compound & space group & case & method & remark & result \\
\hline
Hf5NbN6 & R32 & - & hybrid DFT (HSE06) & - & c33 599.0 GPa; c44 134.1 GPa; ν_VRH 0.244 \\
Mn2FeNi & I-4m2 & (100) face, t_film = 7.0 Å & hybrid DFT (HSE06) & - & theoretical Eg 0.00 eV \\
In3Al2PSb4 & Cm & (010) face, t_film = 4.4 Å & DFT (LDA) & - & ionization potential 5.12 eV \\
Hf4MoPd3 & P4/mmm & (110) face, t_film = 6.9 Å & HSE12s & - & workfunction 4.01 eV \\
Ga2AlAs3 & Cc & - & DFT (PBEsol) & - & lowest zone-center optical phonon frequency (negative if imaginary) 57.29 cm^-1 \\
FePt2Au & P4/mmm & (110) face, t_film = 3.9 Å & DFT (LDA) & - & electronic DOS in a window of about ±0.2 eV centered on the Fermi energy 0.982 states/eV per atom; spin polarisation near the Fermi level -39.11 %; maximum atom-resolved spin moment 3.087 μ_B \\
V7Ir & Im-3m & - & rSCAN & - & electronic DOS in a window of about ±0.4 eV centered on the Fermi energy 1.150 states/eV per atom \\
Zr4GaSi & P4/mcc & (101) surface, 4.1 Å film & DFT (PBEsol) & - & workfunction 3.76 eV \\
YCo2Ge2 & P4/nmm & (100) surface, 6.0 Å film & DFT (r2SCAN) & - & electronic DOS in a window of about ±0.2 eV centered on the Fermi energy 0.616 states/eV per atom \\
AuAsTe & Pnma & (010) face, t_film = 9.0 Å & hybrid DFT (HSE06) & doubtful: this k-mesh is coarse for a metal & EA 4.81 eV \\
ZrPdIn2 & P4/mmm & (110) face, t_film = 9.1 Å & rev-vdW-DF2 & doubtful: it includes the strain energy of another functional's geometry & specific surface energy 1.26 J m-2 \\
CdHg2Zn2Se5 & R3m & (11-20) face, t_film = 4.2 Å & HISS & - & ionization potential 6.45 eV \\
AcPtI & - & Br(I) defect in a sheet, doped with 25% bromine & revTPSS & doubtful & EA 4.07 eV \\
Ni5Pt3Si4 & I-42m & - & PET-OMat-S (machine-learned potential) & - & K0 190 GPa \\
GaSi3C3N & Pm & - & r2SCAN+rVV10 & - & theoretical largest spacing between adjacent energy levels near the Fermi level 3.001 eV; theoretical E_LUMO − E_HOMO 3.001 eV \\
AuAsO4 & I-4 & - & DFT (PBEsol) & - & c33 54.57 GPa; c44 27.40 GPa; ν_VRH 0.236; aggregate compressional wave velocity VP 3.745 km s⁻¹; transverse sound velocity vt of the polycrystalline aggregate 2.202 km s⁻¹; Debye characteristic temperature from elastic data 304.2 K \\